DFT results

compound & symmetry & theory & remark & result \\
\hline
ScInGaN$_3$ & C2/c & PBEsol0 & doubtful: it includes the strain energy of another functional's geometry & configurational energy (Imm2 ordering taken as zero) -1.193 meV/atom \\
KCuH2O2 & Amm2 & PBE & doubtful & D(E) averaged from about 0.2 eV below to about 0.2 eV above E$_F$ 0.120 states/eV per atom \\